{"compound": "BaSrZn6In", "space_group": "P3m1", "method": "DFT-PBEsol", "remark": "doubtful: the cell and its end members may not have kept one structure", "enthalpy of mixing ΔH_mix from the P-3m1 end members Sr2Zn6In and Ba2Zn6In [meV/atom]": 4.579}